Calculated properties

At the r2SCAN meta-GGA level, La_i diffusion in calcium fluoride (CaF2) (No. 225) (path: the lowest for long-range travel, charge +3) (remark: not checked against measurements) shows a migration barrier at a hydrostatic volume change of +1.5% of 3.076 eV, a migration barrier at +2% biaxial strain in the (001) plane in the most favourable orientation of 2.852 eV, a migration barrier at -1% strain under uniaxial stress along [110] in the most favourable orientation of 3.227 eV and a migration barrier at +1% strain under uniaxial stress along [110] in the most favourable orientation of 3.156 eV.